a-HfO₂ with a surface OH coverage of 6.7 per nm², reaction OctSH → C8H17S* + H* (by S-H scission; OctSH = 1-octanethiol), cell footprint 2.39 nm², gas pressure set to 10 Pa / transition-state theory on rev-vdW-DF2//r2SCAN+rVV10 (remark: this method missed its lab check on sticking probabilities; one patch of a glass that a learned potential made; with estimated vibrations) / log10 of the rate constant of the reaction from the adsorbed state in s⁻¹ (250 °C) 9.3
clean TiN(100) surface, reaction RuO4 → RuO3* + O* at a full inhibitor layer of 3-hexyne (bound by hexyne → C6H9* + ½ H2; 2.8 per nm²), less one molecule per cell,, cell footprint 1.78 nm², gas pressure set to 10 Pa / transition-state theory on optB88-vdW//r2SCAN+rVV10 (remark: not checked against measurements; from a constrained structure, not a true saddle; its electronic state is in doubt; no saddle was found; with estimated vibrations) / log10 of the reaction probability per collision (250 °C) 0.0